Simulation summary

## WOF4 adsorbed on Si-terminated tetragonal WSi2(112) precovered with 14.5 F per nm², 1.24 nm² cell
rev-vdW-DF2 results
remark: the surface itself rearranges; the layer has a lower arrangement that the search missed; may include a further rebuilding of the surface
longest W–F bond in the adsorbed species: 1.89 Å
internal W-O bond length of the adsorbate: 1.69 Å